Q: What does SevenNet-0 (machine-learned potential) give for Ni₂EuGe₂ (I4/mmm, no. 139)?
A: The mean atomic volume is 17 A^3/atom.

Q: What does DFT-LDA give for SnNiBr₆ (R3, no. 146)?
A: The calculated E_g is 0.8 eV.

Q: What does MACE-MPA-0+D3(BJ) (machine-learned potential) give for GaIn₅N₆ (P3m1, no. 156)?
A: The G_Hill is 54.22 GPa, the Hill-averaged Young's modulus is 142.1 GPa, the elastic stiffness c11 is 199.1 GPa, the elastic stiffness c12 is 93.12 GPa, the elastic stiffness c13 is 80.64 GPa and the elastic stiffness c33 is 219.6 GPa.

Task: estimate the r²SCAN result for HfZr₃O₈ (Pmm2, no. 25) (uniaxially strained by +3% along [001], zero transverse strain).
Answer: average nearest-neighbour interatomic distance 2.059 angstrom, minimum first-shell distance around O 2.048 angstrom and maximum first-shell O–neighbour separation r_max 2.699 angstrom